r2SCAN+rVV10 predicts that a freestanding (011)-oriented monoclinic ZrO$_{2}$ (P21/c) thin film with a thickness of 8 cation layers (under -1.5% biaxial strain, clean surfaces) (remark: the same calculation in HSE06 missed its lab check; the k-mesh can miss a band edge) has an average bulk-referenced IP of the two surfaces of 7.27 eV.
r2SCAN+rVV10 gives a polar o-phase (Pca21) Hf$_{0.5}$Zr$_{0.5}$O$_{2}$ (001) film with 3 layers of metal ions and vacuum on both sides (polarization along c, alternating Hf and Zr planes, 1 F⁻ adsorbed on the positive surface and as many O replaced by F on the negative surface per 26 Å² cell) (remark: the same calculation in HSE06 missed its lab check; the k-mesh can miss a band edge) a depth of the bulk valence band maximum below the vacuum level of the positive polar face of 6.83 eV and an ionization energy from the bulk VBM at the negative polar surface of 8.16 eV.
one-shot HSE06 on r2SCAN+rVV10 orbitals and geometries predicts that a free-standing (001) film of 6 cation layers cut from monoclinic (P21/c) HfO2 (with 3 H2O taken up on each face per 26 Å² cell) (remark: not checked against measurements; some molecules are loosely bound and turn easily; sensitive to the arrangement of H; the k-mesh can miss a band edge) has an ionisation potential averaged over the two faces of 7.82 eV, an E$_{vac}$ − E$_{CBM}$ averaged over both faces of 1.94 eV and a calculated E$_{g}$ (counting any surface states) of 5.89 eV.